- triclinic Ca6F24Pd5Rh (P-1, No. 2), transition: Néel: r²SCAN linear response Néel temperature in the mean-field approximation (linear response) 383 K, Weiss constant θ from linear-response Jij -370 K, energy width of the spin-wave dispersion from a linear-response (LR) calculation 396 meV, spin-wave velocity vsw from linear-response theory 338.0 km s⁻¹